We ran r²SCAN on Sr2SnPbO6 in P4/mmm (at 2 GPa) and found that its mean atomic volume is 14.1 Å³/atom.